{"compound": "NH3 on Mo(321) with 3.0 preadsorbed (CH3)3CN per nm²", "system": "simulation cell of 1.67 nm² in the surface plane", "method": "rev-vdW-DF2", "remark": "the layer rearranges into a lower form than its reference; the search may have missed a lower arrangement of the layer", "shortest bond from adsorbate N to surface Mo [Å]": 2.32, "longest N-H bond length within the adsorbate [Å]": 1.03}